Computed values

Compound & System & Functional & Remark & Result \\
\hline
α-cristobalite SiO2(101) surface with 4.9 single silanol groups per nm² & O atom (in Cl3HOW; bonded to H and W) of the adsorbed product of the step O-WCl4* + H2O → O-WCl3(OH)* + HCl (earlier: WCl5 binds at O-H and loses Cl as HCl), θ = 0.61 nm⁻² & r2SCAN ΔSCF on r2SCAN+rVV10 geometries & not checked against measurements; the product may have lower forms & O 1s CLS in the initial-state approximation, relative to O bonded to 2 H in an isolated H2O molecule 1.38 eV \\
monoclinic HfO2 & nearest-neighbor Zr_{Hf}–O_{i} pair, charge +2, atom: O with 2 O at 1.47 to 1.50 Å and 2 Hf at 2.27 to 2.61 Å, part of the defect & r2SCAN ΔSCF & such values missed their lab check & O 1s initial-state CLS vs. site-averaged O in the defect-free host 6.13 eV \\